| compound | case | functional | shortest P–Ir interatomic distance [Å] | Bader charge on the phosphorus solute [e] | solute-induced expansion normal to the boundary (relative to the clean boundary) [Å] |
|---|---|---|---|---|---|
| P at the Σ5 (210)[001] symmetric tilt grain boundary in fcc Ir | substituting for Ir, 3.03 solute atoms per nm² | DFT (r2SCAN) | 2.28 | 0.21 | -0.16 |